Calculated properties

The reaction AlMe2(OiPr) → AlC4H10O* + CH3* (AlMe2(OiPr) = isopropoxodimethylaluminium) at a full inhibitor layer of butanethiol (bound by BuSH → C4H9S* + ½ H2; 6.1 per nm²) on clean W(110) surface (lateral cell area: 1.48 nm²) was studied in r2SCAN+rVV10 (remark: not checked against measurements; the inhibitors move aside, over an unknown barrier; the top may be a constrained point on the way into the layer), where its transition-state energy relative to the separated reactants equals 2.88 eV and its shift of the transition-state energy by the inhibitor, inhibited less uninhibited surface, each at its best site equals 5.87 eV.

Within rev-vdW-DF2//r2SCAN+rVV10, the reaction [C4H9S]* + SiH3(NSi2H6) → NSi2H6* + [C4H9S]SiH3 at a full inhibitor layer of butanethiol (bound by BuSH → C4H9S* + ½ H2; 5.6 per nm²), less one molecule per cell, on clean TiN(100) (lateral cell area: 1.78 nm²) (remark: not checked against measurements; a higher saddle may lie on the way; an unconfirmed saddle; other bonds change too; the reference layer relaxed to a lower form) is found to have a transition-state energy relative to the separated reactants of 1.63 eV.